{"compound": "Sc3OsAl3Si2 (scandium osmium aluminum silicide)", "space_group": "P-62m", "method": "r2SCAN", "nearest neighbours (Os–Al) [Å]": 2.57, "nearest neighbours (Al–Si) [Å]": 2.58, "nearest neighbours (Sc–Os) [Å]": 2.80}
{"compound": "Na3InCr2Se6 (sodium indium chromium selenide)", "space_group": "C2/m", "method": "r²SCAN shifted to the HSE06 gap", "refractive index at long wavelengths": 2.73, "electronic permittivity": 7.46, "refractive index at 589 nm": 3.31, "birefringence at long wavelengths": 0.283, "birefringence at 589 nm": 0.579, "onset of direct absorption at 1 per μm [eV]": 2.16}
{"compound": "intermetallic Hf2Mo", "space_group": "I4/mmm", "method": "r2SCAN", "magnetisation [T]": 0.11, "spin polarisation at Fermi level [%]": 13}
{"compound": "Cs2TlGeCl5", "space_group": "Cmc21", "method": "r²SCAN+rVV10", "mean Bader basin volume (Cs) [Å³]": 36.9, "mean Bader basin volume (Tl) [Å³]": 33.3, "mean Bader basin volume (Ge) [Å³]": 19.8, "mean Bader basin volume (Cl) [Å³]": 32.9}
{"compound": "silver hexafluoroantimonate (AgSbF6)", "space_group": "R-3", "measured": "AgSbF6 (KSbF6 type, cubic, Ia-3): density 4.75 g/cm³ (pycnometry)", "method": "r2SCAN", "energy above hull [meV/atom]": 0.0, "cohesive energy [eV/atom]": 3.56, "density [g/cm³]": 4.51, "formation energy with spin-orbit coupling [eV/atom]": -2.214}
{"compound": "ordered Sc0.25Ga0.75N", "space_group": "Cm", "method": "r2SCAN", "electron density of states mass [m_e]": 0.22, "effective density of conduction states at 300 K [per cm³]": 2.6e+18, "distance to the next conduction band [eV]": 1.71, "hole mass [m_e]": 1.8, "hole density of states mass [m_e]": 3.4, "effective density of valence states at 300 K [per cm³]": 1.6e+20}
{"compound": "YPt3P (yttrium platinum phosphide)", "space_group": "I4mm", "method": "HSE06", "calculated band gap with spin-orbit coupling [eV]": 0.00}
{"compound": "RbAg2MnBr8", "space_group": "P-1", "method": "HSE06", "calculated band gap [eV]": 0.2}
{"compound": "Ba2NbO4 (barium niobium oxide)", "space_group": "P21/c", "method": "r2SCAN", "log moment slope with log volume": 0.97, "hydrostatic bulk modulus [GPa]": 50.4}
{"compound": "ZrMn2BC", "space_group": "Cmcm", "method": "r2SCAN", "unscreened plasma energy of free electrons [eV]": 2.42, "least unscreened plasma energy over polarisations [eV]": 1.42, "lowest plasmon [eV]": 19.83, "sunlight absorbed by an opaque piece [%]": 43, "daylight through a 10 nm film [%]": 20, "width of hyperbolic range [eV]": 0.00}
{"compound": "Rb2LaNb2O7", "space_group": "Cmcm", "method": "r2SCAN", "density [g/cm³]": 5.54}
{"compound": "intermetallic YSc4Ag5", "space_group": "P4/mmm", "method": "r2SCAN", "field gradient Vzz (Y) [×10²¹ V/m²]": -3.86, "field gradient's asymmetry (Y)": 0.00}